DFT results

Within r²SCAN+rVV10, La2N2S2Si (P21/c, no. 14) is found to have an atomic volume of 20.4 Å^3/atom.

Within DFT-r2SCAN, LaO5TiY (P21/c, no. 14) is found to have an atomic volume of 12.5 Å^3/atom.